HSE06 run on monoclinic BeP2 (C2/c, monoclinic) finished: theoretical widest gap near the Fermi level = 1.546 eV, theoretical gap between filled and empty levels = 1.546 eV
PET-OMat-S (machine-learned potential) run on orthorhombic RuWNiCuAl4 (Fmm2, orthorhombic) finished: volume = 14 Å³ per atom
r2SCAN run on monoclinic Ba2BiNbO6 (C2/c, monoclinic), substitutional zirconium on the bismuth site, sublattice concentration 1/4 finished: lattice constant a = 8.500 Å, lattice constant b = 8.586 Å, lattice constant c = 8.483 Å, mean distance from the doped site to its 6 nearest neighbours = 2.140 Å, change in volume per atom = -1.782 %
BEEF-vdW run on CoSb2O3Br2, Cl substituting for O (site 2 of 2) in a sheet, 1 in 12 (remark: not the ground state) finished: net spin moment of the cell = 11 μB, largest spin moment on one atom = 2.481 μB
SevenNet-l3i5 (machine-learned potential) run on tetragonal Ti3Zn2Ga (P4/mmm, tetragonal) finished: elastic constant C44 = 61.12 GPa, Poisson's ratio (Hill average) = 0.364
rev-vdW-DF2 run on monoclinic HfSnSSe3 (P2/m, monoclinic), substitutional gallium on the tin site (next to 2 S and 4 Se), sublattice concentration 1/4 finished: density of states within about 0.4 eV of the Fermi level = 0.404 states/eV per atom
PBEsol run on ScSb (P63/mmc), (11-20) surface, 8.2 Å film finished: work function = 4.3 eV
r2SCAN run on CaYSeS (R3m), neutral Ca-on-Y antisite, 28-atom cell finished: density of states within about 0.4 eV of the Fermi level = 0.326 states/eV per atom
HSE06 run on Al2SiSe (I-42d), (110) surface, 4.0 Å film finished: theoretical band gap = 1.9 eV
r2SCAN+D4 run on orthorhombic KLiO (Cmce, orthorhombic), (001) slab, d_slab = 12.8 Å finished: electron affinity = 1.8 eV
PBEsol run on Ca3N2 (P-3m1), (11-20) surface, 5.8 Å film finished: ionization potential = 2.9 eV
SCAN+rVV10 run on monoclinic Ga2V2O7 (C2/m, monoclinic), (110) slab, d_slab = 14.6 Å finished: electron affinity = 4.6 eV
r2SCANh run on monoclinic Hg2B23P10As10Sb5 (C2, monoclinic), two solute atoms far from each other finished: theoretical widest gap near the Fermi level = 0.471 eV, theoretical gap between filled and empty levels = 0.471 eV
PBEsol run on trigonal FeCo7Ni2 (P3m1, trigonal) finished: density of states within about 0.4 eV of the Fermi level = 1.039 states/eV per atom, spin polarisation near the Fermi level = -43.37 %, largest spin moment on one atom = 2.271 μB
LDA run on orthorhombic Cr4N (Fdd2, orthorhombic) (remark: doubtful: it includes the strain energy of another functional's geometry) finished: formation energy = -0.3 eV per atom
PBEsol run on trigonal Nb4V2Mo3 (P-3m1, trigonal), (10-10) slab, d_slab = 11.6 Å finished: density of states within about 0.2 eV of the Fermi level = 1.056 states/eV per atom